Calculated properties

1. Ti2Nb2FeAl7 (space group Imm2): TASK computed bandgap 0.00 eV
2. RbHgTlCl6 (space group P312): r2SCAN C33 12.57 GPa, C44 6.34 GPa, νH 0.374, vL (polycrystal) 2.289 km/s, polycrystalline shear wave velocity 1.028 km/s, ΘD (elastic) 107.8 K